Task: estimate the rev-vdW-DF2 result for Hf(cyclo[CCHCHCHCH])Cl3 adsorbed on Si-terminated HfSi(210) (axes b < c < a).
Answer: d_min(Hf–Si), adsorbate Hf to surface Si 2.56 Å, minimum Hf-Hf bond length between adsorbate and surface 3.14 Å, d_min(C–Si), adsorbate C to surface Si 1.99 Å, d_min(C–Hf), adsorbate C to surface Hf 2.50 Å, d_min(H–Hf), adsorbate H to surface Hf 2.30 Å and d_min(Cl–Hf), adsorbate Cl to surface Hf 2.62 Å

Task: estimate the r2SCAN-D4//ωB97X-D3(BJ) result for the gas-phase dissociation GaMe2(NiPr2) → GaMe(NiPr2) + CH3 (remark: not checked against measurements).
Answer: bond dissociation energy (BDE) at 0 K 3.01 eV